First-principles data

r2SCAN predicts that a statistically disordered mixed crystal of Pd₀.₅Zn₀.₅Cu [No. 221] (remark: The cell didn't keep the structure that is given, since its atoms lie 0.38 Å (rms) from their sites and it was strained by 12%, so its values are those of a distorted form) has a mean lengths of the given structures bonds (Pd–Cu) of 2.64 Å and a mean lengths of the given structures bonds (Zn–Cu) of 2.62 Å.